DFT results

Task: estimate the PBEsol on r2SCAN geometries result for silver diffusion by exchange with a vacancy in Zr (space group P63/mmc) (on Zr's site, paired with a vacancy of Zr) (remark: not checked against measurements).
Answer: migration barrier within the (001) plane 0.85 eV, upper limit on the migration energy for diffusion in all three dimensions 0.93 eV, highest transition-state energy among the impurity hops, referenced to the ground-state impurity–vacancy complex 0.85 eV and vacancy–solute binding energy, positive for attraction 0.08 eV

Q: What does PBEsol on r2SCAN geometries give for aluminum diffusion by exchange with a vacancy in TiSi2 (space group Fddd) (on Si's site, paired with a vacancy of Si, axes a < b < c) (remark: not checked against measurements; activation energies built on it missed their lab check)?
A: The migration barrier in all three dimensions is 0.78 eV and the highest transition-state energy among the impurity hops, referenced to the ground-state impurity–vacancy complex is 0.51 eV.

Task: estimate the r2SCAN result for N_i diffusion in rutile GeO2 (path: the lowest for long-range travel, charge +1) (remark: not checked against measurements).
Answer: barrier height for migration 0.86 eV, migration volume (positive if pressure raises the barrier) -0.3 Å³, strain derivative of the migration barrier for biaxial strain in the (001) plane (tensile positive) -52 meV/%, minimum strain derivative of the migration barrier over orientations, uniaxial stress along [100] (tensile strain positive) -54 meV/% and max. dE_m/dε over orientations (uniaxial stress ∥ [100], tensile ε > 0) 27 meV/%

Task: estimate the PBEsol result for diffusion of the O self-interstitial along the (110) twin boundary in monoclinic ZrO2 (charge -2) (remark: not checked against measurements; no finite-size charge correction; the two grains differ in potential).
Answer: migration barrier along [001] 0.49 eV, migration barrier in the plane, perpendicular to [001] 1.04 eV and lowest-direction migration energy relative to bulk 0.29 eV

Task: estimate the r2SCAN result for a zirconium vacancy defect in ZrSi2 (space group Cmcm) (remark: this method missed its lab check on diffusion in compounds; a lower path may exist).
Answer: energy barrier for migration in the a direction, Em 5.01 eV, total activation enthalpy of diffusion along [100], ΔHf + ΔHm, at stoichiometry and 300 °C 6.11 eV, migration barrier along c 5.15 eV and defect formation energy plus migration barrier along the c axis, stoichiometric crystal at 300 °C 6.25 eV

Task: estimate the PBEsol on r2SCAN geometries result for W_i diffusion in AlTa2C (space group P63/mmc) (remark: not checked against measurements).
Answer: migration barrier within the (001) plane 1.00 eV, upper limit on the migration energy for diffusion in all three dimensions 8.87 eV and E_sol of W at the highest saddle point (μ_W = E_bulk) 4.22 eV

Q: What does PBEsol on r2SCAN geometries give for Si migration by the vacancy mechanism in TiC (space group Fm-3m) (on C's site, paired with a vacancy of C) (remark: not checked against measurements; activation energies built on it missed their lab check)?
A: The migration barrier in all three dimensions is 2.18 eV and the highest transition-state energy among the impurity hops, referenced to the ground-state impurity–vacancy complex is 1.50 eV.

Q: What does PBEsol give for Cr_i diffusion in zinc blende Si0.5Ge0.5 (an ordered alloy, path: the lowest for long-range travel, charge +1) (remark: not checked against measurements)?
A: The barrier height for migration is 0.59 eV.

Q: What does r2SCAN give for silicon diffusion by exchange with a vacancy in TaN (space group P-6m2) (on Ta's site, paired with a vacancy of Ta) (remark: not checked against measurements; a structure wasn't relaxed in its final electronic state; activation energies built on it missed their lab check)?
A: The migration barrier within the (001) plane is 3.79 eV, the upper limit on the migration energy for diffusion in all three dimensions is 4.58 eV and the highest transition-state energy among the impurity hops, referenced to the ground-state impurity–vacancy complex is 3.79 eV.

Q: What does PBEsol on r2SCAN geometries give for silicon diffusion by exchange with a vacancy in AlNi (space group Pm-3m) (on Al's site, paired with a vacancy of Al) (remark: not checked against measurements; an upper bound; activation energies built on it missed their lab check)?
A: The migration barrier in all three dimensions is 1.94 eV and the highest transition-state energy among the impurity hops, referenced to the ground-state impurity–vacancy complex is 1.92 eV.

Task: estimate the RPBE on r2SCAN geometries result for W migration by the vacancy mechanism in Al3Sc (space group Pm-3m) (on Al's site, paired with a vacancy of Al) (remark: not checked against measurements; activation energies built on it missed their lab check).
Answer: migration barrier in all three dimensions 2.16 eV and highest transition-state energy among the impurity hops, referenced to the ground-state impurity–vacancy complex 2.16 eV

Task: estimate the HSE06 result for Ca_i diffusion in c-In2O3 (path: the lowest for long-range travel, charge +2) (remark: not checked against measurements).
Answer: barrier height for migration 1.36 eV, migration volume (positive if pressure raises the barrier) 6.3 Å³, minimum ∂Em/∂ε_biax over orientations, (001) plane, tensile strain positive -155 meV/%, strain derivative of the migration barrier for biaxial strain in the (001) plane (tensile positive), maximum over orientations 21 meV/%, minimum strain derivative of the migration barrier over orientations, uniaxial stress along [110] (tensile strain positive) -135 meV/% and max. dE_m/dε over orientations (uniaxial stress ∥ [110], tensile ε > 0) 61 meV/%

Task: estimate the RPBE result for Au_Al-V_Al pair in AlAu (space group P21/m) (cell with β = 92°) (remark: the same calculation in r2SCAN missed its lab check on diffusion in compounds; a lower path may exist).
Answer: Em across (001) 0.91 eV, Ea for diffusion across (001) (formation + migration), stoichiometric crystal at 300 °C 2.55 eV and migration energy relative to the lowest-energy metastable state on the path across (001) 0.76 eV

Q: What does PBEsol give for the Al adatom on Al-terminated Os2Al3-type Ru2Al3(101) (ideal cut, lowest-energy termination) (remark: the same calculation in r2SCAN missed its lab check on pure metals' adatoms; a lower path may exist; this ideal face wouldn't be stable in equilibrium; uses lower magnetic states in which it wasn't relaxed)?
A: The diffusion barrier Em perpendicular to [010] is 2.58 eV.

Task: estimate the RPBE result for a molybdenum self-interstitial in AlMo3 (space group Pm-3n) (remark: the same calculation in r2SCAN missed its lab check on diffusion in compounds).
Answer: barrier height for migration 0.34 eV and Q (formation plus migration), stoichiometric crystal at 300 °C 7.45 eV

Q: What does PBEsol give for the Al vacancy on Al-terminated C15 Al2Lu(111) (ideal cut, lowest-energy termination) (remark: the same calculation in r2SCAN missed its lab check on pure metals' adatoms)?
A: The barrier height for migration is 0.66 eV and the Ea of diffusion, formation energy included, stoichiometric crystal at 300 °C is 1.66 eV.

Task: estimate the r2SCAN result for palladium diffusion by exchange with a vacancy in NiSi (space group Pnma) (on Si's site, paired with a vacancy of Si, axes b < a < c) (remark: not checked against measurements; an upper bound; activation energies built on it missed their lab check).
Answer: migration energy along [010] 1.25 eV, upper limit on the migration energy for diffusion in all three dimensions 1.41 eV and highest transition-state energy among the impurity hops, referenced to the ground-state impurity–vacancy complex 0.45 eV

Q: What does HSE06 give for oxygen-vacancy-assisted migration of oxygen-site chlorine in alpha-Al2O3 (path: the lowest for long-range travel, charge +3) (remark: the pair may not be bound; not checked against measurements)?
A: The barrier height for migration is 2.25 eV.

Task: estimate the r2SCAN result for Li_i diffusion in TaSi2 (space group P6222) (remark: not checked against measurements).
Answer: migration energy along [100] 1.31 eV, migration barrier in all three dimensions 1.68 eV and E_sol of Li at the highest saddle point (μ_Li = E_bulk) 4.03 eV

Q: What does r2SCAN give for Na migration by the interstitial mechanism in cubic BAs (space group F-43m) (path: the lowest for long-range travel, charge +1) (remark: not checked against measurements)?
A: The barrier height for migration is 1.98 eV, the migration volume (positive if pressure raises the barrier) is 3.4 Å³, the strain derivative of the migration barrier for biaxial strain in the (001) plane (tensile positive) is -47 meV/%, the minimum strain derivative of the migration barrier over orientations, uniaxial stress along [110] (tensile strain positive) is -85 meV/% and the max. dE_m/dε over orientations (uniaxial stress ∥ [110], tensile ε > 0) is 40 meV/%.

Task: estimate the HSE06 result for Al_i diffusion in ordered Hf0.5Zr0.5O2 (space group Pc) (an ordered alloy, path: the lowest for long-range travel along one line, charge +3) (remark: not checked against measurements).
Answer: barrier height for migration 2.45 eV

Task: estimate the RPBE result for diffusion of the interstitial H along the Σ3 (112)[1-10] symmetric tilt grain boundary in rock-salt TiN (remark: not checked against measurements).
Answer: migration barrier along [1-10] 1.34 eV, migration barrier along [11-1] 1.93 eV, lowest-direction migration energy relative to bulk 1.15 eV and migration barrier in the easiest direction minus the bulk's, plus the segregation energy -1.40 eV

Task: estimate the HSE06 on r2SCAN geometries result for Ni_i diffusion in Mo2C (space group Pbcn) (axes a < c < b) (remark: not checked against measurements; a hybrid on so coarse a k-mesh is unreliable in a metal).
Answer: migration barrier within the (010) plane 1.45 eV

Q: What does r2SCAN give for Li_i diffusion in HfN (space group Fm-3m) (remark: not checked against measurements)?
A: The migration barrier in all three dimensions is 1.54 eV and the E_sol of Li at the highest saddle point (μ_Li = E_bulk) is 6.20 eV.

Q: What does r2SCAN give for diffusion of the Si vacancy along the coincidence interface of B20 CoSi(001) with Ti(0001) (matched at 6:15 surface cells, rotated by 0°, Ti strained by 3.4% and -0.5%) (remark: this method missed its lab check; an idealized interface; metastable, as the host can rebuild around the defect; the host has moments that may be an artifact; not relaxed in its magnetic state; the interface was relaxed in a higher electronic state)?
A: The migration barrier along [010] is 1.49 eV.

Q: What does RPBE on r2SCAN geometries give for ruthenium diffusion by exchange with a vacancy in Cu (space group Fm-3m) (on Cu's site, paired with a vacancy of Cu) (remark: not checked against measurements)?
A: The migration barrier in all three dimensions is 1.17 eV, the highest transition-state energy among the impurity hops, referenced to the ground-state impurity–vacancy complex is 1.17 eV and the vacancy–solute binding energy, positive for attraction is 0.01 eV.

Task: estimate the HSE06 on r2SCAN geometries result for titanium diffusion by exchange with a vacancy in Ta2N (space group P-31m) (on Ta's site, paired with a vacancy of Ta) (remark: not checked against measurements; a hybrid on so coarse a k-mesh is unreliable in a metal; activation energies built on it missed their lab check).
Answer: migration barrier within the (001) plane 3.63 eV and highest transition-state energy among the impurity hops, referenced to the ground-state impurity–vacancy complex 3.63 eV

Q: What does r2SCAN give for Ag migration by the vacancy mechanism in Au (space group Fm-3m) (path: the lowest for long-range travel, on Au's site, paired with a vacancy of Au)?
A: The barrier height for migration is 0.54 eV.

Task: estimate the optB86b-vdW on r2SCAN geometries result for copper diffusion by exchange with a vacancy in AlRu (space group Pm-3m) (on Ru's site, paired with a vacancy of Ru) (remark: not checked against measurements; an upper bound; activation energies built on it missed their lab check).
Answer: migration barrier in all three dimensions 2.32 eV and highest transition-state energy among the impurity hops, referenced to the ground-state impurity–vacancy complex 1.78 eV

Task: estimate the PBEsol result for Ti_i diffusion in diamond-cubic Ge (space group Fd-3m) (path: the lowest for long-range travel, charge +1).
Answer: barrier height for migration 1.10 eV

Task: estimate the RPBE result for diffusion of the Al self-interstitial along the coincidence interface of Al3Sc(111) with Ti-terminated TiN(111) (matched at 1:4 surface cells, rotated by 0°, TiN strained by -3.4% and -3.4%) (remark: the same calculation in r2SCAN missed its lab check; an idealized interface).
Answer: migration barrier along [10-1] 0.08 eV, migration barrier along [-12-1] 0.08 eV, lowest-direction migration energy relative to bulk 0.03 eV and migration barrier in the easiest direction minus the bulk's, plus the segregation energy -0.55 eV

Task: estimate the PBEsol result for a single Si adatom on the Hf/Si-terminated surface of the CuAl2-type Hf2Si(101) slab (ideal cut, lowest-energy termination) (remark: the same calculation in r2SCAN missed its lab check on pure metals' adatoms; this ideal face wouldn't be stable in equilibrium).
Answer: migration barrier along [-1-11] 2.48 eV and diffusion barrier Em perpendicular to [-1-11] 2.81 eV